DFT results

When the W_Ti defect in r-Al2Ti (1/8 substitution) is calculated with HSE, the energy of substitution is 1.53 eV.

When the Sb_As^{0} defect (site 1 of 2) in orthorhombic As2Ga7PSb4 in Imm2, orthorhombic (supercell size: 28 atoms, reference: pure elements) is calculated with r²SCAN, the formation energy is 0.44 eV.

When orthorhombic C2CuN3 in Cmcm, orthorhombic is calculated with optB88-vdW, the theoretical widest gap in the density of states around E_F is 2.143 eV and the theoretical HOMO-LUMO gap is 2.143 eV.

When trigonal CHf2N4(11-20) surface in P-3m1, trigonal (7.0 Å thick film) is calculated with mTASK, the E_vac − E_VBM is 4.82 eV.

We ran GGA-PBEsol on tetragonal Co5ScZr4 in P4/mmm, tetragonal and found that its v_t (polycrystal) is 2.425 km s⁻¹ and its elastic Debye temperature θ_D is 326.0 K.

When the Sn_Ga defect in cubic ordered In0.75Ga0.25Bi in P-43m, cubic (1/4 substitution) is calculated with HSE, the energy of substitution is 0.02 eV.

When P substituting for V in NdVO4 in I41/amd (1 in 6) is calculated with r²SCAN, the spin polarization ratio near the Fermi energy is 100 %, the total magnetization of the cell is 18 μ_B and the highest spin magnetic moment among all atomic sites is 2.673 μ_B.

When a (100) film of MgY4In3 (about 10 Å thick ({110} on the underlying cubic axes), with Pb for the outermost In) is calculated with r²SCAN, the density of states N(E) averaged over approximately E_F ± 0.2 eV is 0.732 states/eV per atom.

We ran PET-OMAD-S (machine-learned potential) on tetragonal Ru5Sc4Zr in P4/mmm, tetragonal and found that its formation enthalpy is -0.56 eV/atom.

We ran HSE on the (11-20) surface of Mg2Au4AgAl in R-3m (9.1 Å film) and found that its theoretical energy gap is 0.00 eV.

We ran r²SCAN on the (10-10) surface of Sc3RhPd2Ga3 in P-62m (12.6 Å film) and found that its density of states N(E) averaged over approximately E_F ± 0.2 eV is 0.617 states/eV per atom.

When monoclinic C2PbSi7 in Cm, monoclinic is calculated with GGA-PBEsol (remark: doubtful: it relaxed to a cell whose proportions differ from the given one's by over 8%), the density of states N(E) averaged over approximately E_F ± 0.4 eV is 0.103 states/eV per atom.

When the (100) surface of CaNi2P4 in Fddd (6.4 Å film) is calculated with HISS, the theoretical energy gap is 0.00 eV.

We ran HSE on As substituting for P (next to 2 Hf and 4 Zr) in HfZr3P4 in Pm-3m (1 in 16) and found that its energy of substitution is 0.49 eV.

We ran evGW0@PBEsol on V2O5 in P-1 and found that its theoretical energy gap is 3.93 eV. Measurements on V2O5 (orthorhombic, Pmmn) find an optical gap of 2.2 eV (single crystal, optical absorption edge).

When the Mg_In defect in tetragonal ordered AuIn0.5Al1.5 in P-4m2, tetragonal (1/4 substitution) is calculated with r²SCAN+D3(BJ), the density of states N(E) averaged over approximately E_F ± 0.4 eV is 0.295 states/eV per atom.

We ran r²SCAN on the V_N^{0} defect (site 4 of 7) in trigonal Al2Ga6N7P in P3m1, trigonal (48-atom simulation cell) and found that its mean outward relaxation of the nearest neighbours around the defect is -0.092 Å and its maximum atomic displacement in the host lattice is 0.134 Å.

When orthorhombic Ge3Ni2Zr2(110) surface in Cmcm, orthorhombic (7.6 Å thick film) is calculated with r²SCAN, the surface energy σ is 1.87 J m-2.

We ran HSE on the Ni_Sn^{0} defect in hexagonal NiSn2Y6 in P-62m, hexagonal (27-atom simulation cell) (remark: doubtful) and found that its total magnetization of the cell is 10.54 μ_B.

We ran r²SCAN on orthorhombic GeHfO8Si2(010) surface in Cmm2, orthorhombic (9.5 Å thick film) and found that its electron affinity (EA) is 4.15 eV.

We ran GGA-PBEsol on the La_Y defect in orthorhombic Mn2NPY in Cmcm, orthorhombic (1/6 substitution) (remark: doubtful) and found that its energy of substitution is 0.72 eV.

We ran HSE on trigonal Au10Ga9Sb9Zn2 in P3, trigonal (distant dopant pair) and found that its density of states N(E) averaged over approximately E_F ± 0.4 eV is 0.306 states/eV per atom.

When orthorhombic AuCa4Ga3 in Pmm2, orthorhombic is calculated with r²SCAN, the density of states N(E) averaged over approximately E_F ± 0.4 eV is 0.624 states/eV per atom.

We ran GGA-PBEsol on rhombohedral AlAsGa6Sb6 in R3m, rhombohedral and found that its a-axis length is 4.285 Å and its c-axis lattice parameter is 73.43 Å.